In₄Ga₂P₃SbAs₂ [Cm]; r²SCAN (remark: doubtful: it includes the strain energy of another functional's geometry); formation energy per atom -0.34 eV per atom
NbAs₂ [C2/m]; MS2 (remark: doubtful: it includes the strain energy of another functional's geometry); formation energy per atom -0.63 eV per atom
TiHfCN [P4/mmm]; PBEsol (remark: doubtful: it includes the strain energy of another functional's geometry); formation energy per atom -1.43 eV per atom
Ru3RhCo2Al6 [Cmmm]; vdW-DF2; formation energy per atom -0.73 eV per atom
E-phase TiNiSi; MACE-MPA-0 (machine-learned potential); formation energy per atom -0.85 eV per atom
α-CsSnI3 [Pm-3m]; revPBE (remark: doubtful: it includes the strain energy of another functional's geometry); formation energy per atom -0.99 eV per atom
Ti₄CN₃ [C2/m]; rev-vdW-DF2 (remark: doubtful: it includes the strain energy of another functional's geometry); formation energy per atom -1.71 eV per atom
CoNiGe2 [Pmc21]; rev-vdW-DF2 (remark: doubtful: it includes the strain energy of another functional's geometry); formation energy per atom -0.31 eV per atom
Mo₂CrWB₁₆ [P-1]; PBEsol; formation energy per atom -0.22 eV per atom
ThOSe [P4/nmm]; PBEsol; formation energy per atom -2.98 eV per atom
Cs₂TiCl₆ [Fm-3m]; PBE (remark: doubtful: it includes the strain energy of another functional's geometry); formation energy per atom -1.87 eV per atom; vs experiment: formation enthalpy -2.069 eV/atom
ScInN₂ [Pmmn]; LAK (remark: doubtful: it includes the strain energy of another functional's geometry); formation energy per atom -0.99 eV per atom
CaPbB₄C₄ [I422]; PBEsol; formation energy per atom 0.05 eV per atom
Sn₄Se₃S₅ [Cm]; PET-OMAD-S+D3(BJ) (machine-learned potential); formation energy per atom -0.50 eV per atom
kesterite Ag₂ZnSiSe₄; optB88-vdW (remark: doubtful: it includes the strain energy of another functional's geometry); formation energy per atom -0.37 eV per atom
Ga₂Al₃Sb₅ [C2]; PET-OMAD-S (machine-learned potential); formation energy per atom -0.12 eV per atom
Bi2Pd [I4/mmm]; PBEsol (remark: doubtful: it includes the strain energy of another functional's geometry); formation energy per atom -0.21 eV per atom
GaAlAs₂ [Pmn2₁]; MACE-MPA-0+D3(BJ) (machine-learned potential); formation energy per atom -0.37 eV per atom
CuGaI₂Br₂ [C2/m]; vdW-DF-cx; formation energy per atom -0.77 eV per atom
CuGaW2O8 [P2]; r²SCAN; formation energy per atom -2.02 eV per atom
AlCu [C2/m]; PET-OMat-S (machine-learned potential) (remark: doubtful: it relaxed to a cell whose proportions differ from the given one's by over 8%); formation energy per atom -0.16 eV per atom; vs experiment: AlCu (η2, C2/m): formation enthalpy -39.9 kJ/mol
GeSb₂Se₄ [R3m], 2D sheet, 1L nanosheet; rev-vdW-DF2; formation energy per atom -0.20 eV per atom
Ta₈BC₃ [P422]; r²SCAN; formation energy per atom -0.29 eV per atom
In₂GaSb₃Te₉, 2D sheet; PBE (remark: doubtful: it includes the strain energy of another functional's geometry); formation energy per atom -0.15 eV per atom